Computed values

hexagonal CdS, calcium-for-cadmium substitution (Ca$_\text{Cd}$)
functional: r2SCAN+rVV10
Bader charge of the Ca atom in charge state 0: 1.51 e